ωB97X-D3(BJ) predicts that gaseous MoBr2⁻ (sextet, anion of: molybdenum dibromide) has a Hirshfeld charge on Mo of 0.00 e, a Hirshfeld net atomic charge on each bromine of -0.50 e, an unpaired spin population on molybdenum from Hirshfeld analysis of 4.69 and a Hirshfeld atomic spin population of each Br of 0.15. ωB97X-D3(BJ) predicts that gaseous MoMe(CO)2⁻ (triplet, anion of: dicarbonyl(methyl)molybdenum) (remark: a ground state's spin is unsure) has a Hirshfeld charge on Mo of 0.22 e, a Hirshfeld charge on the CH₃ ligand of -0.43 e, a min. signed Hirshfeld charge on one CO ligand of -0.40 e, a Hirshfeld charge of the most positive CO ligand of -0.39 e, an unpaired spin population on molybdenum from Hirshfeld analysis of 1.82 and a Hirshfeld spin population on the methyl ligand of 0.03. ωB97X-D3(BJ) predicts that gaseous MoCp(NH2)2⁻ (triplet, anion of: diamido(cyclopentadienyl)molybdenum) (remark: a ground state's spin is unsure) has a Hirshfeld charge on Mo of 0.27 e, a Cp ligand charge (Hirshfeld) of -0.56 e, a charge on each amido ligand (Hirshfeld) of -0.36 e, an unpaired spin population on molybdenum from Hirshfeld analysis of 1.56, a Cp spin population (Hirshfeld) of 0.21 and a Hirshfeld spin population ρ_s of each NH₂ ligand of 0.11. ωB97X-D3(BJ) gives gaseous MoClI (name: chloroiodomolybdenum) a Hirshfeld charge on Mo of 0.45 e, a Hirshfeld charge on Cl of -0.25 e, a Hirshfeld charge on I of -0.20 e, an unpaired spin population on molybdenum from Hirshfeld analysis of 3.74, an unpaired spin population on chlorine from Hirshfeld analysis of 0.13 and an unpaired spin population on iodine from Hirshfeld analysis of 0.12. ωB97X-D3(BJ) gives gaseous Mo(NtBu)Me⁺ (triplet, cation of: (tert-butylimido)(methyl)molybdenum) a Hirshfeld charge on Mo of 0.90 e, a Hirshfeld partial charge of the tert-butylimido (NtBu) ligand of 0.14 e, a Hirshfeld charge on the CH₃ ligand of -0.04 e, an unpaired spin population on molybdenum from Hirshfeld analysis of 2.10, a Hirshfeld spin on the t-butylimido ligand of -0.15 and a Hirshfeld spin population on the methyl ligand of 0.06. ωB97X-D3(BJ) gives gaseous MoHCl3 (name: trichlorohydridomolybdenum) a Hirshfeld charge on Mo of 0.56 e, a Hirshfeld charge on H of -0.09 e, a Hirshfeld net atomic charge on each chlorine of -0.16 e, an unpaired spin population on molybdenum from Hirshfeld analysis of 1.66, an unpaired spin population on hydrogen from Hirshfeld analysis of 0.02 and a Hirshfeld atomic spin population of each Cl of 0.11. ωB97X-D3(BJ) predicts that gaseous Mo(OH)4⁻ (quartet, anion of: tetrahydroxomolybdenum) (remark: a ground state's spin is unsure) has a Hirshfeld charge on Mo of 0.51 e, a lowest Hirshfeld charge on a single hydroxo ligand of -0.42 e, a maximum OH ligand charge (Hirshfeld) of -0.33 e, an unpaired spin population on molybdenum from Hirshfeld analysis of 2.62, a minimum hydroxo ligand spin population (Hirshfeld) of 0.07 and a max Hirshfeld ρ_spin (one OH ligand) of 0.12. ωB97X-D3(BJ) gives gaseous MoCp(allyl)(CO)2⁺ (doublet, cation of: (allyl)dicarbonyl(cyclopentadienyl)molybdenum) a Hirshfeld charge on Mo of 0.49 e, a Cp ligand charge (Hirshfeld) of 0.26 e, a total Hirshfeld charge of the allyl fragment of 0.11 e, a Hirshfeld charge on each CO ligand of 0.07 e, an unpaired spin population on molybdenum from Hirshfeld analysis of 0.70 and a Cp spin population (Hirshfeld) of 0.05. ωB97X-D3(BJ) gives gaseous MoCl2I⁺ (triplet, cation of: dichloroiodomolybdenum) a Hirshfeld charge on Mo of 0.73 e, a Hirshfeld net atomic charge on each chlorine of 0.04 e, a Hirshfeld charge on I of 0.18 e, an unpaired spin population on molybdenum from Hirshfeld analysis of 1.79, a Hirshfeld atomic spin population of each Cl of 0.02 and an unpaired spin population on iodine from Hirshfeld analysis of 0.17. ωB97X-D3(BJ) gives gaseous MoF5(NHMe) (name: pentafluoro(methylamido)molybdenum) a Hirshfeld charge on Mo of 1.06 e, a min. signed Hirshfeld charge on one F atom of -0.24 e, a most positive Hirshfeld charge on a single F atom of -0.19 e and a Hirshfeld charge on the methylamido ligand of 0.06 e. ωB97X-D3(BJ) predicts that gaseous MoF5Cl (name: chloropentafluoromolybdenum) has a Hirshfeld charge on Mo of 1.06 e, a Hirshfeld net atomic charge on each fluorine of -0.19 e and a Hirshfeld charge on Cl of -0.10 e. ωB97X-D3(BJ) gives gaseous MoCp(CO)2 (name: dicarbonyl(cyclopentadienyl)molybdenum) a Hirshfeld charge on Mo of 0.38 e, a Cp ligand charge (Hirshfeld) of -0.06 e, a Hirshfeld charge on each CO ligand of -0.16 e, an unpaired spin population on molybdenum from Hirshfeld analysis of 0.73, a Cp spin population (Hirshfeld) of 0.09 and a Hirshfeld spin population per carbonyl ligand of 0.09.